Calculated properties

PBEsol gives rhombohedral Al₃Co₄Si (No. 146) ((0001)-plane biaxial strain: +1.6%, cell clamped out of plane) (remark: doubtful) a strain energy of 7.582 meV atom⁻¹ and a half-trace of the in-plane stress tensor (compression negative) of 6.386 GPa.
r²SCAN predicts that monoclinic SnGeSi₂O₈ (No. 5) (-2% isotropic strain within the (010) plane) has a strain energy of 2.072 meV atom⁻¹ and a half-trace of the in-plane stress tensor (compression negative) of -0.788 GPa.
PET-MAD-S 1.6+D3(BJ) (machine-learned potential) predicts that In4Te2SeS (P3m1) (+3% biaxial strain in the (0001) plane) has a strain energy of 12.69 meV atom⁻¹ and a half-trace of the in-plane stress tensor (compression negative) of 2.060 GPa.
PBEsol predicts that monoclinic GeSiN₂O (No. 8) (+1% isotropic strain within the (001) plane) has a strain energy of 2.100 meV atom⁻¹ and a half-trace of the in-plane stress tensor (compression negative) of 2.886 GPa.
MEAM (force field) gives Mg2Al5 (I4/mmm) (+2.4% uniaxial strain along [110], other dimensions held) a strain energy of 2.714 meV atom⁻¹ and a longitudinal stress in uniaxial tension (+) or compression (−) of 1.936 GPa.
PET-OMAD-S (machine-learned potential) predicts that 2H-Si₀.₅Ge₀.₅ (+1.2% [112̄0] uniaxial strain) has a strain energy of 1.071 meV atom⁻¹ and a longitudinal stress in uniaxial tension (+) or compression (−) of 1.360 GPa.
GFN1-xTB (tight binding) gives trigonal ordered Sn₀.₅Ge₀.₅ (No. 156) (-1% isotropic strain within the (0001) plane) a strain energy of 1.620 meV atom⁻¹ and a half-trace of the in-plane stress tensor (compression negative) of -0.750 GPa.
PET-OMAD-S (machine-learned potential) predicts that hexagonal ordered W₀.₂₅Mo₀.₇₅N (No. 187) (strained +3.6% in shear between [112̄0] and [11̄00]) has a strain energy of 6.812 meV atom⁻¹ and a shearing stress (τ) of 6.357 GPa.